Calculated properties

DFT (r2SCAN) gives a Zn atom (bonded to 4 O; 3.96 Å from the defect) at an O vacancy holding one H (charge +1; as H on metal; the missing O was bonded to 1 In, 1 Ga and 1 Zn; nearest metals Ga at 2.0 Å, Zn at 2.0 Å, In at 2.5 Å, Zn at 3.2 Å and In at 3.4 Å) in InGaZnO4 (amorphous) (remark: not checked against measurements; a learned potential made the glass; without the cell's charged background, about 0.2 eV higher per unit of positive charge; with the core hole its sign may differ) a Zn 1s XPS binding energy shift (initial-state approximation) referenced to the mean of all Zn sites in the defect-free film of 0.37 eV and a Zn 1s binding energy shift without final-state effects, relative to the same atom in the absence of the defect of 0.10 eV.